First-principles data

When a nearest-neighbor C_O–Liᵢ pair in quartz (SiO₂) (space group P3₂21) (charge 0, C1 symmetry) is calculated with RPBE at r2SCAN's lattice (remark: further local modes may be missing), the mean separation of the defect's carbon atom from 3 neighbouring silicon atoms is 1.845 Å.

When C on N's site in beta-Si3N4 (space group P63/m) (charge -1, Cs symmetry) is calculated with r²SCAN, the mean separation of the defect's carbon atom from 3 neighbouring silicon atoms is 1.737 Å and the net μ_spin is 0 Bohr magnetons.

We ran r²SCAN on a nearest-neighbor C_Si–Sb_Si pair in diamond cubic Si (space group Fd3̄m) (charge 0, C3v symmetry) and found that its average C–Si bond length (3 bonds of the defect C, 64-site supercell, single k-point) is 1.956 Å and its net μ_spin is 1 Bohr magnetons.

We ran HSE06 at r2SCAN's lattice on the point defect C_N in sinoite (Si₂N₂O) (charge +1, C1 symmetry) and found that its mean separation of the defect's carbon atom from 3 neighbouring silicon atoms is 1.859 Å.